Calculated properties

titanium tungsten nitride TiWN [P3m1, #156], +3% uniaxial strain along [0001] | PBE | volume: 12.4 A^3/atom